Calculated properties

hybrid DFT (HSE06) run on diamond cubic Si (Fd-3m), Ge on Si's site next to interstitial H, net spin 0 μB at charge +1 and 1 μB at charge 0 (remark: one charge is never the lowest (negative U); such energies were too low in their lab check) finished: photon energy of vertical emission on electron capture at charge +1, if radiative = 0.14 eV, vertical excitation energy from the defect level to the CBM, initial charge state 0 = 0.22 eV, vertical luminescence energy for valence-band hole capture, initial defect charge 0 = 0.92 eV, vertical photoionisation energy for hole release from charge state +1 = 1.00 eV